formula  symmetry  functional  density [g/cc]  E_compound − E_competing phases [meV per atom]  atomisation energy per atom [eV/atom]  D(EF) [per eV per atom]
orthorhombic BaCe4O6  Cmcm  r2SCAN meta-GGA  7.07  62  6.44  0.34